Computed values

According to HSE06, Rb2BaPb2UO9 in P-3m1 has a magnetic moment of 0.00 μB per atom.
At the vdW-DF3-opt2 level, PdRe2O8 in Fddd shows a magnetic moment of 0.00 μB per atom.
According to r2SCAN, CoBe6 in R-3 has a magnetic moment of 0.15 μB per atom.
At the r2SCAN level, Li2Rh3As in P-3m1 shows a magnetic moment of 0.00 μB per atom.
At the r2SCAN level, defect pyrochlore AgSbO3 shows a magnetic moment of 0.00 μB per atom.
According to r2SCAN, OsSi2 in P4/mmm has a magnetic moment of 0.00 μB per atom.
According to r2SCAN+rVV10, Y2BiO2 in I4/mmm has a magnetic moment of 0.00 μB per atom.
According to r2SCAN+U, LiCrGe2O6 in R-3 has a magnetic moment of 0.00 μB per atom.